DFT results

Calculations on intermetallic Mn13Fe2 (P-1) with r2SCAN meta-GGA yield a bulk elastic modulus of 84 GPa.